DFT results

Compound; Symmetry; Case; Theory; Share of one kind of magnetic ion in the states at the poorer edge of the gap by DMFT [%]
MgVO2; P4/mmm, #123; double counting: following, bands: r2scan, kelvin: 600; r2SCAN+DMFT at 600 K; 90
V2SiO4; Imma; -; PBEsol+DMFT at 600 K; 81